Task: estimate the r²SCAN on r²SCAN+rVV10 geometries result for a C atom (bonded to 3 H and C; one of 2 alike) of intact adsorbed AlMe2(OiPr) on amorphous Al$_2$O$_3$ surface with OH at an areal density of 7.2 nm⁻² (adsorption density 0.90 nm⁻²) (remark: one small patch, and a learned potential made the glass; the surface is metastable, as it has a lower form; a bond of the surface opens).
Answer: ground-state Bader charge of C 0.02 e, final-state Bader charge of C, including the core-hole charge -1.10 e, Bader electrons gained by the adsorbate upon core-hole creation (overestimates the charge transfer) 0.07 and peak-to-peak variation of the initial-state carbon 1s shift among like atoms 0.07 eV

Q: What does r²SCAN on r²SCAN+rVV10 geometries give for a C atom (in C2H5Zn; bonded to 3 H and C) of reacted ZnEt2 (split into C2H5Zn (on Al) and C2H5 (on Al)) on bare Al(111) (coverage 0.91 per nm²) (remark: other products may be lower)?
A: The ground-state Bader charge of C is 0.01 e.

Q: What does r²SCAN on r²SCAN+rVV10 geometries give for a C atom (in C7H9Ru; bonded to H, 2 C and Ru; one of 4 alike) of the adsorbed product of the step O-H* + Ru(EtCp)(dmpd) → O-Ru(EtCp)* + Hdmpd (dmpd = 2,4-dimethylpentadienyl) on OH-terminated α-cristobalite SiO$_2$(101) bearing 4.9 single Si–OH groups per square nanometer (adsorption density 0.61 nm⁻²) (remark: the product may have lower forms)?
A: The ground-state Bader charge of C is -0.08 e, the final-state Bader charge of C, including the core-hole charge is -1.17 e, the Bader electrons gained by the adsorbate upon core-hole creation (overestimates the charge transfer) is 0.15 and the peak-to-peak variation of the initial-state carbon 1s shift among like atoms is 0.15 eV.

Task: estimate the r²SCAN on r²SCAN+rVV10 geometries result for a C atom (in CH2; bonded to 2 H, and to 3 Mo of the surface) of the adsorbed product of the step Me* → CH2* + H* (earlier: Me is adsorbed alone) on clean Mo(110) surface (adsorption density 0.89 nm⁻²) (remark: the product may have lower forms).
Answer: ground-state Bader charge of C -0.89 e, final-state Bader charge of C, including the core-hole charge -1.39 e and Bader electrons gained by the adsorbate upon core-hole creation (overestimates the charge transfer) 0.82

Task: estimate the r²SCAN on r²SCAN+rVV10 geometries result for a C atom (in C2H5Al; bonded to 2 H, C and Al) of reacted AlEt3 (split into C2H5Al (on Co and Si) and 2 × C2H5 (on Si)) on CoSi$_2$(111) without adsorbates, its outer trilayer consisting of one Co plane between two Si planes (adsorption density 0.91 nm⁻²) (remark: other products may be lower).
Answer: ground-state Bader charge of C -0.62 e, final-state Bader charge of C, including the core-hole charge -1.31 e and Bader electrons gained by the adsorbate upon core-hole creation (overestimates the charge transfer) 0.54

Q: What does r²SCAN give for vacancy-trapped carbon in cubic Ta in Im$\bar{3}$m, cubic (carbon with 6 Ta in its first coordination shell)?
A: The net Bader charge of carbon is -1.93 e and the volume of the C atom's Bader basin is 10.7 Å³.

Task: estimate the r²SCAN on r²SCAN+rVV10 geometries result for a C atom (bonded to 3 F and C; C-F 1.33 to 1.35 Å, C-C 1.54 Å) of intact adsorbed hexafluoroacetylacetone (enol) on amorphous HfO$_2$ surface with OH at an areal density of 6.7 nm⁻² (adsorption density 0.84 nm⁻²) (remark: one small patch, and a learned potential made the glass; at best metastable, as a reacted form is lower; a bond of the surface opens).
Answer: ground-state Bader charge of C 1.84 e, final-state Bader charge of C, including the core-hole charge 0.91 e and Bader electrons gained by the adsorbate upon core-hole creation (overestimates the charge transfer) 0.19

Task: estimate the r²SCAN on r²SCAN+rVV10 geometries result for a C atom (in C4H10Al; bonded to 3 H and C; one of 2 alike) of reacted AlEt3 (split into C4H10Al (on Ir and O) and C2H5 (on O)) on Ir(111)-(2×2) with 0.25 ML of O in fcc sites (adsorption density 0.98 nm⁻²) (remark: other products may be lower).
Answer: ground-state Bader charge of C 0.02 e, final-state Bader charge of C, including the core-hole charge -1.08 e, Bader electrons gained by the adsorbate upon core-hole creation (overestimates the charge transfer) 0.36 and peak-to-peak variation of the initial-state carbon 1s shift among like atoms 0.29 eV

Task: estimate the r²SCAN on r²SCAN+rVV10 geometries result for a C atom (in C9H15Pt; bonded to 2 H and C, and to 2 Ru of the surface) of the adsorbed product of the step Pt(MeCp)Me3 → C9H15Pt* + H* (Pt(MeCp)Me3 dissociates at a C-H bond of the ring's methyl) on Ru(0001) with a quarter monolayer of atomic oxygen adsorbed at hcp hollows in a (2×2) arrangement (adsorption density 0.99 nm⁻²) (remark: the product may have lower forms).
Answer: ground-state Bader charge of C -0.19 e, final-state Bader charge of C, including the core-hole charge -1.13 e and Bader electrons gained by the adsorbate upon core-hole creation (overestimates the charge transfer) 0.76

Task: estimate the r²SCAN on r²SCAN+rVV10 geometries result for a C atom (in C3H9Si; bonded to 3 H and Si; one of 3 alike) of reacted SiMe3Cl (split into C3H9Si (on O) and Cl (on Zn)) on hydroxylated wurtzite ZnO(0001) surface with 5.6 OH per nm² in bridge sites (adsorption density 0.92 nm⁻²) (remark: the slab has an unscreened polarization field; other products may be lower).
Answer: ground-state Bader charge of C -0.68 e, final-state Bader charge of C, including the core-hole charge -1.37 e, Bader electrons gained by the adsorbate upon core-hole creation (overestimates the charge transfer) 0.11 and peak-to-peak variation of the initial-state carbon 1s shift among like atoms 0.29 eV

Task: estimate the r²SCAN on r²SCAN+rVV10 geometries result for a C atom (in C9H24HfN3; bonded to 3 H and C; one of 3 alike) of the adsorbed product of the step N-H* + Hf(NEtMe)4 → N-Hf(NEtMe)3* + HNEtMe on β-Si3N4(0001) with 6.0 NH2 and 6.0 NH per nm² (coverage 0.67 per nm²) (remark: the product may have lower forms).
Answer: ground-state Bader charge of C -0.07 e, final-state Bader charge of C, including the core-hole charge -1.09 e, Bader electrons gained by the adsorbate upon core-hole creation (overestimates the charge transfer) 0.08 and peak-to-peak variation of the initial-state carbon 1s shift among like atoms 0.16 eV

Task: estimate the r²SCAN on r²SCAN+rVV10 geometries result for a C atom (in C6H18HfN3; bonded to 3 H and N; one of 6 alike) of the adsorbed product of the step Hf(NMe2)4 → Hf(NMe2)3* + NMe2* on clean W(110) surface (adsorption density 0.88 nm⁻²) (remark: the product may have lower forms).
Answer: ground-state Bader charge of C 0.27 e, final-state Bader charge of C, including the core-hole charge -0.79 e, Bader electrons gained by the adsorbate upon core-hole creation (overestimates the charge transfer) 0.61 and peak-to-peak variation of the initial-state carbon 1s shift among like atoms 0.83 eV

Q: What does r²SCAN on r²SCAN+rVV10 geometries give for a C atom (bonded to 3 H and C; C-C 1.52 Å; one of 2 alike) of gaseous N,N'-diisopropylacetamidine (HiPr-amd) (isolated molecule)?
A: The ground-state Bader charge of C is 0.17 e, the final-state Bader charge of C, including the core-hole charge is -1.09 e and the peak-to-peak variation of the initial-state carbon 1s shift among like atoms is 0.12 eV.

Task: estimate the r²SCAN on r²SCAN+rVV10 geometries result for a C atom (in C2H4O2; bonded to 3 H and C) of reacted acetic acid (inserted into a surface Si-Si bond) on F-terminated Si(100)-(2×1) (one F per dimer atom) (adsorption density 0.85 nm⁻²) (remark: other products may be lower).
Answer: ground-state Bader charge of C 0.09 e, final-state Bader charge of C, including the core-hole charge -1.14 e and Bader electrons gained by the adsorbate upon core-hole creation (overestimates the charge transfer) 0.22

Task: estimate the r²SCAN on r²SCAN+rVV10 geometries result for a C atom (in C9H24HfN3; bonded to 3 H and N; one of 3 alike) of the adsorbed product of the step Ge-H* + Hf(NEtMe)4 → Ge-Hf(NEtMe)3* + HNEtMe on Ge(100)-(2×1), with one H on each dimer atom (coverage 0.78 per nm²) (remark: the product may have lower forms).
Answer: ground-state Bader charge of C 0.40 e, final-state Bader charge of C, including the core-hole charge -0.76 e, Bader electrons gained by the adsorbate upon core-hole creation (overestimates the charge transfer) 0.14 and peak-to-peak variation of the initial-state carbon 1s shift among like atoms 0.14 eV

Task: estimate the r²SCAN on r²SCAN+rVV10 geometries result for a C atom (bonded to N and 3 C; one of 2 alike) of gaseous bis(tert-butylimido)bis(dimethylamido)molybdenum (Mo(NtBu)2(NMe2)2) (free gas-phase molecule).
Answer: ground-state Bader charge of C 0.46 e and final-state Bader charge of C, including the core-hole charge -0.65 e

Q: What does r²SCAN on r²SCAN+rVV10 geometries give for a C atom (bonded to O and W, and to Ni of the surface; one of 2 alike) of intact adsorbed W(CO)6 on bare (010) surface of NiSi (space group Pnma, b < a and b < c) (adsorption density 0.89 nm⁻²) (remark: the thin slab distorts; the surface is metastable, as it has a lower form; a bond of the surface opens)?
A: The ground-state Bader charge of C is 0.78 e, the final-state Bader charge of C, including the core-hole charge is 0.10 e, the Bader electrons gained by the adsorbate upon core-hole creation (overestimates the charge transfer) is 0.99 and the peak-to-peak variation of the initial-state carbon 1s shift among like atoms is 0.14 eV.

Q: What does r²SCAN on r²SCAN+rVV10 geometries give for a C atom (bonded to 3 H and C; one of 2 alike) of intact adsorbed iPrOH on clean Rh(111) surface (adsorption density 1.01 nm⁻²)?
A: The ground-state Bader charge of C is 0.00 e, the final-state Bader charge of C, including the core-hole charge is -1.11 e, the Bader electrons gained by the adsorbate upon core-hole creation (overestimates the charge transfer) is 0.32 and the peak-to-peak variation of the initial-state carbon 1s shift among like atoms is 0.22 eV.

Q: What does r²SCAN on r²SCAN+rVV10 geometries give for a C atom (bonded to 3 H and Si; one of 3 alike) of intact adsorbed SiMe3F on bare NiAl(110) (coverage 1.08 per nm²) (remark: the hole is probably overscreened in this small cell)?
A: The final-state Bader charge of C, including the core-hole charge is -1.47 e and the Bader electrons gained by the adsorbate upon core-hole creation (overestimates the charge transfer) is 0.29.

Q: What does r²SCAN on r²SCAN+rVV10 geometries give for a C atom (in C2H6N; bonded to 3 H and N; one of 2 alike) of the adsorbed product of the step Hf(NMe2)4 → Hf(NMe2)3* + NMe2* on clean TiN(100) (adsorption density 0.86 nm⁻²) (remark: the program warned about the relaxation's electronic state; the product may have lower forms)?
A: The ground-state Bader charge of C is 0.44 e and the peak-to-peak variation of the initial-state carbon 1s shift among like atoms is 0.07 eV.

Task: estimate the r²SCAN on r²SCAN+rVV10 geometries result for a C atom (bonded to 2 O and C) of intact adsorbed acetic acid on clean Cu(111) surface (adsorption density 1.14 nm⁻²).
Answer: ground-state Bader charge of C 1.59 e, final-state Bader charge of C, including the core-hole charge 0.35 e and Bader electrons gained by the adsorbate upon core-hole creation (overestimates the charge transfer) 0.93

Q: What does r²SCAN give for an interstitial C atom in cubic OsAl in Pm$\bar{3}$m, cubic (ground-state configuration, C adjacent to 2 Al and 4 Os)?
A: The net Bader charge of carbon is -1.54 e and the volume of the C atom's Bader basin is 9.3 Å³.

Q: What does r²SCAN on r²SCAN+rVV10 geometries give for a C atom (bonded to 2 H and 2 C; one of 2 alike) of gaseous 1,3-cyclohexadiene (chd) (isolated molecule)?
A: The ground-state Bader charge of C is 0.06 e and the final-state Bader charge of C, including the core-hole charge is -1.06 e.

Task: estimate the r²SCAN on r²SCAN+rVV10 geometries result for a C atom (bonded to 2 H, C and S) of intact adsorbed EtSH on bare monoclinic ZrO2(-111) (coverage 0.75 per nm²).
Answer: ground-state Bader charge of C -0.04 e, final-state Bader charge of C, including the core-hole charge -1.06 e and Bader electrons gained by the adsorbate upon core-hole creation (overestimates the charge transfer) 0.17